formula & symmetry & case & method & workfunction [eV] \\
\hline
Gd3ZnO & Pm-3m & (310) face & r2SCAN & 2.95 \\
hexagonal U2Mo & - & (11-22) face & LDA & 3.89 \\